Calculations on O3-type sodium ferrite with r²SCAN+U yield a bulk modulus of 128 GPa.
Calculations on C<sub>25</sub>H<sub>31</sub>O<sub>2</sub>Rh (P1) with r²SCAN+rVV10 yield a bulk over shear modulus of 1.91, a longitudinal sound speed of 3.69 km/s, a transverse sound speed of 2.05 km/s, a mean sound speed of 2.28 km/s, a Debye temperature of 334 K and a minimum lattice thermal conductivity of 1.0 W/(m K).
With r2SCAN meta-GGA, we obtain for Mn<sub>2</sub>HfB<sub>2</sub> (I4/mmm) an electrons per atom (filled shells, Hf 5d) of 3.0, a band centre from the Fermi level (filled shells, Hf 5d) of -3.68 eV, an electrons per atom (filled shells, Mn 3d) of 5.7, a band centre from the Fermi level (filled shells, Mn 3d) of -3.18 eV, an electrons per atom (filled shells, B 2p) of 2.8 and a band centre from the Fermi level (filled shells, B 2p) of -4.12 eV.
Calculations on InZn<sub>2</sub>AgTe<sub>4</sub> (I-42m) with r²SCAN+rVV10 yield a mean Bader basin volume (Ag) of 25.0 Å³, a mean Bader basin volume (Zn) of 17.2 Å³, a mean Bader basin volume (In) of 24.2 Å³ and a mean Bader basin volume (Te) of 40.4 Å³.
With r2SCAN meta-GGA, we obtain for Rb2KGa3F12 (R-3m) an electron mass (in the ab plane) of 0.54 m_e and an electron mass (along c) of 0.63 m_e.
With r²SCAN+rVV10, we obtain for Sc5PTe5 (C2/m) an energy of formation of -1.47 eV/atom.
With r2SCAN meta-GGA, we obtain for Am<sub>2</sub>C<sub>3</sub>N<sub>6</sub> (C2/m) a plasma frequency of 0.40 eV, a rms Fermi velocity of 0.95 ×10⁵ m/s, a resistivity times mean free path of 316 ×10⁻¹⁶ Ω m², a lowest plasma frequency of 0.17 eV, a highest plasma frequency of 0.60 eV and a resistivity times mean free path along best axis of 151 ×10⁻¹⁶ Ω m².
With r²SCAN + spin-orbit coupling, we obtain for AuMgCsS<sub>2</sub> (Cmme) a valence spin splitting of 0.00 meV, a valence spin splitting coefficient α of 0.00 eV Å, a conduction spin splitting of 0.00 meV and a conduction spin splitting coefficient α of 0.00 eV Å.
With r2SCAN meta-GGA, we obtain for PuIrSn (P-62m) a resistivity times mean free path along worst axis of 105 ×10⁻¹⁶ Ω m².
Calculations on Sc<sub>2</sub>Ge<sub>3</sub> (Immm) with r2SCAN meta-GGA yield a bulk modulus of 88 GPa.
Calculations on FeScO3 (P63/mmc) with r2SCAN meta-GGA yield a Curie Weiss temperature of -1310 K.
With r2SCAN meta-GGA, we obtain for Ta<sub>5</sub>ScC<sub>5</sub> (C2/m) a states at the Fermi level of 0.27 per eV per atom.
Calculations on URbO<sub>3</sub>Br (P2<sub>1</sub>/m) with r2SCAN meta-GGA yield a nearest neighbours (U–O) of 1.81 Å, a nearest neighbours (Rb–O) of 2.83 Å and a nearest neighbours (O–Br) of 3.09 Å.
Calculations on DyNi2Ge2 (I4/mmm) with r2SCAN meta-GGA yield a field gradient Vzz (Ni) of 0.63 ×10²¹ V/m², a field gradient's asymmetry (Ni) of 0.00, a quadrupole coupling size (Ni) of 2.48 MHz, a highest NQR line (Ni) of 1.24 MHz, a field gradient Vzz (Ge) of 7.63 ×10²¹ V/m² and a field gradient's asymmetry (Ge) of 0.00.
With r2SCAN meta-GGA, we obtain for Al<sub>5</sub>Rh<sub>2</sub> (P6<sub>3</sub>/mmc) an absorption of a small sphere in water (400 to 700 nm) of 12 μm²/μm³ and an absorption of a small sphere in water (700 to 1350 nm) of 4.9 μm²/μm³.
Calculations on GaLaC (C2/m) with r2SCAN meta-GGA yield a reflectance (450 nm) of 46 %, a reflectance (550 nm) of 53 %, a reflectance (633 nm) of 51 % and a reflectance (650 nm) of 51 %.
Calculations on ScBaTe<sub>2</sub> (R-3m) with r²SCAN+rVV10 yield an energy of formation of -1.65 eV/atom.
With r2SCAN meta-GGA, we obtain for Sr3Co2Ni4P6 (Immm) a states at the Fermi level per eV per atom of its element (Sr 4d) of 0.35, a states at the Fermi level per eV per atom of its element (Co 3d) of 0.93, a states at the Fermi level per eV per atom of its element (Ni 3d) of 0.68 and a states at the Fermi level per eV per atom of its element (P 3p) of 0.44.
Calculations on LiAlMo<sub>2</sub>O<sub>8</sub> (lithium aluminum molybdate) (P-1) with r2SCAN meta-GGA yield a bulk over shear modulus of 1.81, a longitudinal sound speed of 5.62 km/s, a transverse sound speed of 3.17 km/s, a mean sound speed of 3.52 km/s, a Debye temperature of 452 K and a minimum lattice thermal conductivity of 1.2 W/(m K).
With r²SCAN+rVV10, we obtain for PuLiRbS<sub>3</sub> (P2<sub>1</sub>/m) a volume of 26.2 Å³/atom.
With r2SCAN meta-GGA, we obtain for AlPt<sub>6</sub>Mn (P4/mmm) a nearest neighbours (Pt–Al) of 2.74 Å, a nearest neighbours (Pt–Pt) of 2.74 Å and a nearest neighbours (Mn–Pt) of 2.76 Å.
With r²SCAN+rVV10 shifted to the HSE06 gap, we obtain for Ag<sub>2</sub>LiNaCl<sub>4</sub> (Pmn2<sub>1</sub>) an onset of direct absorption at 1 per μm of 5.08 eV, a calculated onset above band gap of 2.26 eV, an onset of direct absorption at 10 per μm of 5.23 eV, a direct absorption at 589 nm of 0.00 per μm and an efficiency of an ideal solar cell 0.5 μm thick by direct absorption of 0.0 %.
Calculations on FeAs<sub>2</sub>O<sub>7</sub> (C2) with r²SCAN+U yield an electrons per atom (filled shells, Fe 3d) of 5.6, a band centre from the Fermi level (filled shells, Fe 3d) of -5.87 eV, an electrons per atom (filled shells, As 4s) of 0.5, a band centre from the Fermi level (filled shells, As 4s) of -9.15 eV, an electrons per atom (filled shells, As 4p) of 1.2 and a band centre from the Fermi level (filled shells, As 4p) of -5.11 eV.
Calculations on MoAlIn<sub>2</sub>O<sub>6</sub> (R3) with HSE06 hybrid DFT yield a sizes of the largest moments within atomic spheres (Mo) of 1.73 μB.